otherwise clean Si(001)-2×1 under −1.5% in-plane strain, reaction SiH2Cl* → SiHCl* + H* (decomposition of an adsorbed fragment; the group's H moves to a surface Si atom that is three or more bonds from its site, and its Si atom bonds to a surface Si atom that is two bonds from its site) at the two atoms of one dimer (Si-SiH2Cl and Si-Cl), 2.29 nm² surface cell by rev-vdW-DF2//r2SCAN+rVV10 (remark: not checked against measurements; a bare dimer is flat rather than buckled in some state; the reference surface relaxed to a lower form) => reaction energy ΔE -0.19 eV, best-site reaction energy to the product, among the sites sampled -0.79 eV